Simulation summary

We ran r2SCAN, of the electrons alone, at long wavelengths on CuGaSnSe4 (I-4) and found that its refractive index anisotropy (Δn) is 0.072 and its refractive index n is 3.002.
We ran HSE06, on the structure from r2SCAN+U, of the electrons alone, at long wavelengths on monoclinic FePO4 (P21/c) and found that its refractive index anisotropy (Δn) is 0.034 and its refractive index n is 1.754. Experimentally, FePO4 (heterosite, Pnma) has a refractive index of 1.91 (at 589 nm, greatest principal value, natural mineral, may contain Mn).
When TmCuSe₂ (P3m1) is calculated with r2SCANh, of the electrons alone, at long wavelengths, the refractive index anisotropy (Δn) is 0.080 and the refractive index n is 2.764.
When Co₂FeO₄ (Imma) is calculated with HSE06, on the structure from r2SCAN+U, of the electrons alone, at long wavelengths, the refractive index anisotropy (Δn) is 0.069 and the refractive index n is 2.339.
When chalcopyrite NaPN2 (I-42d) is calculated with r2SCANh, of the electrons alone, at long wavelengths, the refractive index anisotropy (Δn) is 0.014 and the refractive index n is 1.918.
When Ba₃GeO₄ (Pmn2₁) is calculated with r2SCANh, of the electrons alone, at long wavelengths, the refractive index anisotropy (Δn) is 0.128 and the refractive index n is 1.992.
We ran r2SCAN, of the electrons alone, at long wavelengths on tetragonal TlInTe₂ (I4/mcm) and found that its refractive index anisotropy (Δn) is 0.184 and its refractive index n is 3.252.
When Sr2Ga6O11 (Pnnm) is calculated with PBE0, of the electrons alone, at long wavelengths, the refractive index anisotropy (Δn) is 0.029 and the refractive index n is 1.795.